Simulation summary

[DFT-LDA] hexagonal titanium germanide TiGe2 (P6_222) (remark: without LO-TO splitting): highest Γ-point phonon frequency = 281 cm-1
[PET-OMat-S (machine-learned potential)] Al5P3Bi2 (R3m), on the lattice of Al5P3Sb2 (remark: without LO-TO splitting): highest Γ-point phonon frequency = 439 cm-1
[DFT (PBEsol)] K3RbF4 (Cmmm) (remark: without LO-TO splitting): highest Γ-point phonon frequency = 263 cm-1
[r2SCAN meta-GGA] PbCdSnS3 (P3m1) (remark: without LO-TO splitting): highest Γ-point phonon frequency = 249 cm-1